corundum-type Ga₂O₃, Al_{Ga} defect / HSE / distance from the Al atom to its nearest neighbour, O (charge +2): 1.79 Å / displacement of the Al atom from the lattice site (charge +2): 0.28 Å / distance from the Al atom to its nearest neighbour, O (charge 0): 1.88 Å / displacement of the Al atom from the lattice site (charge 0): 0.05 Å
O-covered Rh(100) at a coverage of 27.9 O atoms/nm², starting from the clean surface, lateral cell area of 1.15 nm² / r²SCAN+rVV10 (remark: a rebuilt layer, which a real surface needn't reach; its electronic state is in doubt; this method missed its lab check on level shifts) / work function: 7.29 eV / change in work function from the unmodified surface: 2.09 eV
p(2×2)-reconstructed clean Si(100) with buckled dimers, one impact of a neutral 15 eV Ar atom, normal impact, in-plane distance from the aim point 1.79 Å for outermost-layer Si and 0.84 Å for Si at depth 1.4 Å, sample at 0 K, depths referenced to the topmost host atom, negative outward / r²SCAN molecular dynamics (remark: one trajectory, not a mean) / gain in potential energy (at 1.3 fs): 0.00 eV / gain in potential energy (at 8.9 fs): 0.11 eV / gain in potential energy (at 16.6 fs): 0.56 eV / gain in potential energy (at 24.5 fs): 1.74 eV / gain in potential energy (at 33 fs): 3.76 eV / gain in potential energy (at 42.6 fs): 5.53 eV
0.781 at.% Sn-substituted Ge (Fd-3m, impurity density 3.4×10²⁰ cm⁻³), neutral dopants arranged periodically, cell fixed to the undoped r2SCAN cell / r²SCAN (remark: not checked against measurements) / computed change in the band gap from the dopants' lattice strain alone: -0.013 eV
electron-impact fragmentation of Si(O)H₂ gas into the cation SiH₂⁺ and the atomic anion O⁻ / PBE0-D3(BJ)//ωB97X-D3(BJ) (remark: not checked against measurements) / thermochemical threshold energy at 0 K: 13.71 eV
gas-phase dissociative ionization e⁻ + SiCl2(NMe2) → SiCl2⁺ + NMe2 + 2 e⁻ / B2GP-PLYP-D3(BJ)//ωB97X-D3(BJ) (remark: not checked against measurements) / thermochemical threshold energy at 0 K: 11.84 eV
splitting of surface-bound Mo(NH₃)F₂ into surface-bound Mo(NH₂)F₂ and one hydrogen adatom on the (001) face of beta-Mo₂N terminated by molybdenum and nitrogen / harmonic transition-state theory on r²SCAN+rVV10//rev-vdW-DF2 (remark: the same calculation in rev-vdW-DF2 missed its lab check on barriers; may include the slab's own magnetism) / log10 of the forward rate constant in s⁻¹ (200 °C): 4.9 / log10 of the forward rate constant in s⁻¹ (300 °C): 6.2 / log10 of the forward rate constant in s⁻¹ (400 °C): 7.1 / log10 of the backward rate constant in s⁻¹ (300 °C, per site at unit coverages): 0.5
amorphous In-Ga-Zn oxide (In:Ga:Zn = 1:3:2), Zn atom (bonded to 4 O; 3.73 Å from the defect) at an O vacancy holding one H (charge -1; as H on metal; the missing O was bonded to 2 Ga and 1 Zn; nearest metals Zn at 1.2 Å, Ga at 1.8 Å, Ga at 2.2 Å, Zn at 3.1 Å and Zn at 3.6 Å) / r²SCAN (remark: such values missed their lab check; a learned potential made the glass; metals trap two of the electrons, and in HSE06 such forms are almost never as stable as charge +1; includes a lasting rearrangement of the glass; the sign means little, as η is near 1) / quadrupole coupling C_Q of ⁶⁷Zn: -22.5 MHz / field-gradient asymmetry η: 0.98
gas-phase dissociative ionization e⁻ + ZnMe(OAc) → ZnMe⁺ + OAc + 2 e⁻ / r²SCAN-D4//ωB97X-D3(BJ) (remark: not checked against measurements) / thermochemical threshold energy at 0 K: 11.64 eV
gaseous InMe(NHMe), name: methyl(methylamido)indium / r²SCAN-D4//ωB97X-D3(BJ) (remark: not checked against measurements) / vertical ionization energy: 7.30 eV / adiabatic ionization energy: 6.23 eV / vertical electron affinity: 0.97 eV / adiabatic electron affinity: 1.46 eV / anion vertical detachment energy: 1.64 eV
clean (0001) surface of ruthenium, surface Ru atom (bonded to 9 Ru, and to Al of the adsorbate; level with the adsorbate-free surface's top heavy atom) beside the adsorbed product of the step AlMe3 → AlMe2* + Me*, 0.99 nm⁻² coverage / PBEsol ΔSCF on r²SCAN+rVV10 geometries (remark: its lab check passed, but had no case like this; the product may have lower forms) / core-level Ru 3d5/2 binding energy (from the Fermi level, calibrated to one measured line): 279.54 eV / core-level Ru 3d5/2 binding-energy shift (relative to the substrate's own line): -0.45 eV
amorphous InGaZnO₄ with a low mass density of 5.24 g cm⁻³, 24 In atoms, defect-free, melt-quenched sample 8 / LAK on r²SCAN geometries (remark: such values missed their lab check, which had only other elements; a learned potential made the glass) / mean size of the quadrupole coupling C_Q of ¹¹⁵In (over all): 213 MHz / mean size of the quadrupole coupling C_Q of ¹¹⁵In (over the 15 bonded to 5 O): 215 MHz / mean size of the quadrupole coupling C_Q of ¹¹⁵In (over the 7 bonded to 6 O): 206 MHz